sulvanite-type TaCu3S4 by DFT-r2SCAN (remark: signs depend on the cell's orientation) => piezoelectric strain coefficient (d14) -5.0 pC/N
CaZr(AsO4)2 in I-4m2 by DFT-r2SCAN => refractive indices for light polarised (across c) 1.852, refractive indices for light polarised (along c) 2.011
CaGe(BO3)2 in R-3 by DFT-r2SCAN => highest phonon frequency 1413 cm-1, highest longitudinal phonon frequency at gamma 1413 cm-1, mean phonon frequency 554 cm-1, Debye temperature of the mean phonon frequency 1063 K, widest phonon gap 250 cm-1, zero point energy 103.0 meV/atom
Cu2ZnSnTe2Se2 in C2 by r2SCAN+rVV10 => mean phonon frequency 133 cm-1, Debye temperature of the mean phonon frequency 255 K, widest phonon gap 0 cm-1, zero point energy 24.7 meV/atom, isochoric specific heat at 298 K 0.265 J/(g K)
MoSrO4 in Cmcm, CB electrons by HSE06 with spin–orbit coupling => highest power factor over relaxation time (300 K) 4.9 ×10¹⁰ W/(m K² s), highest power factor over relaxation time (600 K) 12 ×10¹⁰ W/(m K² s), highest power factor over relaxation time (900 K) 19 ×10¹⁰ W/(m K² s)
Sr2CoN2 in I4/mmm by DFT-r2SCAN => rms displacement along one axis at 298 K (Sr) 0.082 Å, rms displacement along one axis at 298 K (Co) 0.086 Å, rms displacement along one axis at 298 K (N) 0.092 Å
CdHg4S5 in P3m1 by r2SCAN+rVV10 => states at Fermi level with spin-orbit coupling 0.009 per eV per atom
2H-CrCuO2 by r2SCAN+U => rms displacement at 298 K (Cu, c) 0.058 Å, rms displacement at 298 K (Cu, perpendicular to c) 0.115 Å, rms displacement at 298 K (Cr, c) 0.061 Å, rms displacement at 298 K (Cr, perpendicular to c) 0.058 Å, rms displacement at 298 K (O, c) 0.062 Å, rms displacement at 298 K (O, perpendicular to c) 0.071 Å